Q: What does PBEsol+DMFT at 600 K with a fixed double counting give for ZrMn4P2 in P42/mnm?
A: The magnetic-ion share of the DMFT DOS at the gap edge where that share is smaller (0 if gapless or if a wide band sets the gap) is 0.00 %.